Computed values

Calculations on Cs2FeCrF8 (P-62m) with r2SCAN+rVV10 yield a calculated band gap of 1.33 eV.
With r2SCAN meta-GGA, we obtain for YB3O6 (Cc) a calculated band gap of 5.80 eV.
Calculations on RuP3 (P-1) with HSE06 hybrid DFT yield a calculated band gap of 1.48 eV.
Calculations on MnSc2Se4 (Fd-3m) with r2SCAN+rVV10 yield a calculated band gap of 1.24 eV.